Within HSE06, Alᵢ in C-type Sc₂O₃ is found to have a charge-state transition level (3+/+) referenced to the VBM of 4.59 eV, a charge-state transition level (3+/+) under the CBM of 1.13 eV, a charge-state transition level (+/0) referenced to the VBM of 4.70 eV, a charge-state transition level (+/0) under the CBM of 1.02 eV, a charge-state transition level (0/-) referenced to the VBM of 5.25 eV and a charge-state transition level (0/-) under the CBM of 0.47 eV.
Within r2SCAN, Ru₂O₅ (C2/c, no. 15) is found to have a net spin moment of 0.00 μB/atom.